Calculated properties

[DFT (PBEsol)] YAgS2 (P-421m): bulk modulus = 71 GPa
[DFT (PBEsol)] Zr4Rh4SbAs3 (P-43m): bulk modulus = 160 GPa
[PET-OMat-S (machine-learned potential)] CsRbH2Cl4 (I422): bulk modulus = 11 GPa
[SevenNet-0 (machine-learned potential)] Pd2Sn4Sb (R-3m): bulk modulus = 56 GPa
[PET-MAD-S 1.6 (machine-learned potential)] Cu2CdSiSe4 (Aem2): bulk modulus = 57 GPa
[DFT (PBEsol)] Al4TeS3Se2 (Cm): bulk modulus = 27 GPa
[HSE06 hybrid DFT] Ta4AuC3 (P6_3/mmc): bulk modulus = 274 GPa
[SevenNet-0+D3(BJ) (machine-learned potential)] MgAg2SiSSe3 (Cm): bulk modulus = 49 GPa
[r2SCAN meta-GGA] Sc6HfZr (Pmm2): bulk modulus = 66 GPa
[PET-OMat-S (machine-learned potential)] Pd20Ag3Au (I4/mmm): bulk modulus = 149 GPa
[PET-OMat-S (machine-learned potential)] Ca3In2As4 (C2/m): bulk modulus = 34 GPa
[SevenNet-l3i5+D3(BJ) (machine-learned potential)] Cd5Se2STe2 (Imm2): bulk modulus = 46 GPa
[EAM (force field)] MoFe2Co2 (P-1): bulk modulus = 183 GPa
[DFT (PBEsol)] Nb4AlSiC2 (P-6m2): bulk modulus = 198 GPa
[r2SCAN meta-GGA] CaAgCu4 (I-4m2): bulk modulus = 100 GPa
[DFT (PBEsol)] NbW3 (Fm-3m): bulk modulus = 288 GPa